{"formula": "zincblende Si0.5Ge0.5", "case": "point defect Fe_Si, an ordered alloy, charge 0, spin 2, about C3v symmetry, nucleus: Si with 4 Ge at 2.40 to 2.42 Å, 3.88 Å from the atom with the most spin, mean of 3 alike", "xc": "HSE06", "remark": "the isotropic part lacks core polarization", "isotropic hyperfine constant a(²⁹Si) [MHz]": -2.98, "²⁹Si dipolar hyperfine coupling T (A∥ = a_iso + 2T) [MHz]": -0.09}
{"formula": "amorphous 4:1:1 indium-gallium-zinc oxide", "case": "O atom (bonded to 3 In and 1 Ga; 2.65 Å from the defect) at an O vacancy with one H 2.6 Å away (charge -1; as H on metal; the missing O was bonded to 3 In and 1 Zn; the metals nearest to the vacant site are Ga at 1.7 Å, In at 1.7 Å, In at 2.5 Å, In at 2.9 Å and Zn at 3.2 Å)", "xc": "HSE06 on r²SCAN geometries", "remark": "such values missed their lab check; a learned potential made the glass; metals trap two of the electrons, and in HSE06 such forms are almost never as stable as charge +1", "¹⁷O C_Q [MHz]": 2.55}
{"formula": "ligand-exchange pathway from GeH4 + SiCl4 to GeH3Cl + SiHCl3 in the gas phase", "xc": "transition-state theory with Eckart tunneling on PBE0-D3(BJ)//ωB97X-D3(BJ)", "remark": "not checked against measurements", "base-10 logarithm of the limiting high-pressure rate constant k∞ in cm³ molecule⁻¹ s⁻¹ at 100 °C": -39.0, "base-10 logarithm of the limiting high-pressure rate constant k∞ in cm³ molecule⁻¹ s⁻¹ at 200 °C": -33.5, "base-10 logarithm of the limiting high-pressure rate constant k∞ in cm³ molecule⁻¹ s⁻¹ at 300 °C": -29.9, "base-10 logarithm of the limiting high-pressure rate constant k∞ in cm³ molecule⁻¹ s⁻¹ at 400 °C": -27.3}
{"formula": "CoSi2(001)/Pca2_1-HfO2(001)/CoSi2(001) junction in short circuit with Co termination of both electrodes", "case": "8 cation planes thick, fluorite-type CoSi2 strained to fit the film, abrupt single-domain model, polarization counted from cubic fluorite", "xc": "PBEsol on r²SCAN+rVV10 geometries", "remark": "the same calculation in HSE06 missed its lab check; the electrode is strained by up to 5.6%", "hole Schottky barrier height with polarization pointing toward the interface [eV]": 1.38}